Computed values

| Compound | Symmetry | Case | Method | Remark | Residual resistivity increase per at.% of defects, dilute limit [μΩ cm per at.%] |
|---|---|---|---|---|---|
| scandium trialuminide | Pm-3m | Ga_Sc | LAK + defect scattering theory | not checked against measurements | 13.9 |